At the RPBE//r²SCAN+rVV10 level, the reaction Hf(acnac)2* + 2 F* → Hf vacancy + HfF2(acnac)2(g) (acnac = 4-iminopent-2-en-2-olate) at a top Hf atom (originally bonded to 6 F; already out on the surface, 6.3 Å from its lattice site) on fluorinated m-HfO2(-111) with 18.3 F/nm² (rebuilt surface geometry, in-plane cell area 1.31 nm²) (remark: not checked against measurements; the surface has many rebuilt forms, and lower ones may exist; the surface is metastable, as it has a lower form) shows an etch product desorption energy of 0.44 eV. According to RPBE//r²SCAN+rVV10, the reaction ScI3* → Sc vacancy + ScI3(g) at a top Sc atom (originally bonded to 6 F) on ScF3(100) at its sixfold site (1.62 nm² cell) (remark: not checked against measurements; a state may be metastable; includes a rearrangement of the surface; the vacancy's form may be peculiar to r2SCAN+rVV10) has an etch product desorption energy of 2.09 eV.